Computed values

[r2SCAN] triclinic NaMnPO5 (P-1), +1.5% [001]/[010] shear strain: average nearest-neighbor distance = 1.686 Å, min. P–1NN distance = 1.539 Å, longest center-to-vertex distance in the P coordination polyhedron = 1.544 Å
[r2SCAN] SrBi2NbO6 (R3): D_calc = 7.521 g/cm^3, average nearest-neighbor distance = 2.133 Å, unit-cell edge length a = 6.171 Å, c lattice constant = 13.95 Å, mean distance d_avg of the 6 nearest atoms from the Nb site = 2.053 Å
[PBEsol] cubic Cs2KVF6 (Fm-3m) (remark: doubtful: two programs disagree under PBEsol): maximum atom-resolved spin moment = 1.841 Bohr magnetons
[HSE06+D3(BJ)] triclinic C26H12F6N2S4 (P-1) (remark: doubtful: it includes the strain energy of another functional's geometry): ΔEf = -0.23 eV atom⁻¹
[evGW0@PBEsol] rhombohedral MgCdSeTe (R3m), +2% biaxial (10-10) strain at constant perpendicular cell length: theoretical band gap = 1.75 eV
[r²SCAN+rVV10] Ru4Ni5 (I4/mmm): average DOS within approximately ±0.2 eV of the Fermi level = 1.433 states/eV per atom
[mBEEF] trigonal CoCu3Al6 (P3m1): average DOS within approximately ±0.2 eV of the Fermi level = 0.183 states/eV per atom
[MACE-MPA-0 (machine-learned potential)] tetragonal Cs2FeBrF6 (I4/mmm), uniaxial strain ∥ [110]: +2.4%: volume per atom = 21.1 Å3/atom
[HSE06] trigonal RbKPb2As2 (P3m1): theoretical smallest valence-to-conduction band gap at the same k-point = 0.826 eV, hole conductivity effective mass (directional harmonic mean) = 0.387 m0
[PBEsol] orthorhombic CsUTiTe5 (Pmma), biaxially strained by +1.6% in the (001) plane: net spin moment = 0.24 μ_B/atom
[r2SCAN] monoclinic Ni2GaS3 (Cc): volume per atom = 16.9 Å3/atom
[EAM (force field)] rhombohedral Zr2Co3Ni (R-3m), biaxially strained by +1.5% in the (10-10) plane: volume per atom = 14.0 Å3/atom